First-principles data

LuCoBeSi (space group Cmc2₁) | r²SCAN | net spin moment: 0.00 μB per atom
CoThI₆ (space group P-31c) | r2SCAN+U | volume: 43.1 Å³ per atom
M-type LuTaO₄ (space group C2/c) | r2SCAN+rVV10 | mass per unit volume: 9.92 g/cm³ | atomisation energy per atom: 7.63 eV atom⁻¹; vs measured: LuTaO4 (phase not stated): density 9.75 g/cm³
NiTc₂O₈ (space group P-3m1) | r2SCAN+U | volume: 15.7 Å³ per atom
HfMnGe (space group P-62m) | r²SCAN | mass per unit volume: 10.23 g/cm³ | decomposition energy ΔEd (compound minus competing phases): -135 meV atom⁻¹ | atomisation energy per atom: 5.12 eV atom⁻¹ | density of states at the Fermi level: 0.39 per eV per atom
K2FeSe2 (space group Ibam) | r2SCAN+rVV10 | volume: 28.3 Å³ per atom
YCrO₄ (space group I4₁/amd) | r2SCAN+U fit to orders | magnon bandwidth from energy mapping: 59 meV | Weiss temperature θ from a fit to spin-configuration energies: 60 K | magnon stiffness by total-energy mapping analysis: 89 meV Å²
HgZn₂Cl₆ (space group P1) | r2SCAN+rVV10 | net spin moment: 0.00 μB per atom